Computed values

Within r2SCAN+rVV10, Sc₃SiTe₂(101̄) surface (C2/m) is found to have an E_surf of 0.7 J m-2.

Within DFT-HSE06, Pb₂SnSrTe₄ (P4/mmm) is found to have a calculated bandgap energy of 1.1 eV.

Cu₂S (P4₃2₁2) was studied in DFT-HSE06, where its calculated minimum direct band gap equals 1.89 eV. In experiments on Cu2S (γ), the smallest direct gap is 1.83 eV (film, 300 K, transmission and reflection).

As₅Cu₆Sr₂ (I4/mmm) was studied in DFT-r2SCAN, where its V/N equals 18 A^3/atom.

Within DFT-r2SCAN, Cl₃K₂Na (P3̄m1) is found to have a heat of formation of -2.2 eV per atom.

Within DFT-r2SCAN, Ti2SiC (P63/mmc) (no spin) is found to have a V/N of 13 A^3/atom.

Au₈Sr₃ (Immm) was studied in DFT-r2SCAN, where its crystallographic density Dx equals 11.45 g/cm^3, its signed distance to the hull of all other phases (positive above) equals 32 meV atom⁻¹, its cohesive energy Ec equals 3.63 eV per atom and its N(EF) equals 0.29 per eV per atom.

Within r2SCAN+rVV10, olivine Cd₂GeO₄(121) surface (remark: perhaps lowered by a distortion) is found to have an E_surf of 1.1 J m-2.

Within DFT-r2SCAN, AlO₃Rb₃ (C2/m) is found to have a crystallographic density Dx of 4.04 g/cm^3, a signed distance to the hull of all other phases (positive above) of -62 meV atom⁻¹ and a cohesive energy Ec of 4.16 eV per atom.

Within derived from AFQMC on cohesion (with the RPA's size correction), SbSi (P6̄m2) is found to have a correlation part of the cohesive energy of 1.95 eV per atom.

CuGeSe₇Y₃(101̄2) surface (P6₃) was studied in DFT-r2SCAN, where its E_surf equals 0.6 J m-2.

Within DFT-r2SCAN, A15 IrTi₃(210) surface is found to have a work function Φ of 4.0 eV.

Within DFT-r2SCAN, HgNSc₃ (Pm3̄m) is found to have a heat of formation of -1.2 eV per atom.

Within DFT-r2SCAN, eta-carbide Al₂CNiTi₃ is found to have a V/N of 13 A^3/atom.

In₂Se₃ (Imm2) was studied in r2SCAN+rVV10, where its calculated bandgap energy equals 0.6 eV. Measurements on In2Se3 (phase not stated) find a band gap of 1.29 eV (indirect).

Within DFT-r2SCAN, Pd₄Sc₃Sn (Im3̄m) is found to have a magnetic moment of 0.0 μB per atom.

Within r2SCAN+D4, C₁₆H₁₀N₂ (P2₁/c) is found to have a heat of formation of 0.2 eV per atom.

H₆Li₂Pt (Fm3̄m) was studied in DFT-HSE06, where its calculated bandgap energy equals 3.9 eV.

Within derived from DFT (r2SCAN), CuAuAl2S4 (I-42m) is found to have an Eg (r2SCAN starting point of G0W0) of 1.40 eV.

CrMnB2 (Amm2) was studied in DFT-r2SCAN, where its largest site-resolved magnetic moment equals 2.35 Bohr magnetons, its volume magnetization μ0M equals 0.00 T, its absolute value of the spin polarization at EF equals 0.00 % and its lowest energy among non-FM spin configurations, referenced to FM equals -28 meV per magnetic atom.

Within r2SCAN+U, Mn₂O₅Sr₂ (Pbam) is found to have a shear modulus of 81 GPa and a modulus of elasticity of 199 GPa.

Within DFT-HSE06, rock-salt CaTe (Fm3̄m) is found to have a calculated minimum direct band gap of 3.54 eV.

Within DFT-HSE06, KNa2BO3 (Pmmn) is found to have a calculated bandgap energy of 4.7 eV.

Within DFT-r2SCAN, C₂LuTa (R3̄m) is found to have a crystallographic density Dx of 12.68 g/cm^3, a signed distance to the hull of all other phases (positive above) of -97 meV atom⁻¹, a cohesive energy Ec of 7.63 eV per atom and a N(EF) of 0.13 per eV per atom.

In₃Tm₂ (P4/m) was studied in DFT-r2SCAN, where its heat of formation equals -0.5 eV per atom.

Within DFT-r2SCAN, Ge₃PRh₆Zr (P6̄m2) is found to have a heat of formation of -0.7 eV per atom.

LaTlZn (P6₃/mmc) was studied in the RPA on formation and cohesion (on r2SCAN's orbitals), where its formation energy in the random phase approximation equals -0.392 eV per atom.

MnO₇P₂ (P6₃/m) was studied in r2SCAN+U, where its shear modulus equals 59 GPa and its modulus of elasticity equals 143 GPa.

Ba₄O₁₀Zr₃ (I4/mmm) was studied in DFT-r2SCAN, where its heat of formation equals -3.5 eV per atom.

Bi₂CoZr₆ (P6̄2m) was studied in DFT-r2SCAN, where its crystallographic density Dx equals 8.57 g/cm^3, its signed distance to the hull of all other phases (positive above) equals -42 meV atom⁻¹, its cohesive energy Ec equals 5.22 eV per atom and its N(EF) equals 0.66 per eV per atom.

Hf₅Os₄Ta (P4/mmm) was studied in the RPA on formation and cohesion (on r2SCAN's orbitals), where its cohesive energy in the random-phase approximation equals 7.99 eV per atom and its formation energy in the random phase approximation equals -0.542 eV per atom.

Within DFT-r2SCAN, NSc₂Zn (P6₃/mmc) is found to have a V/N of 16 A^3/atom.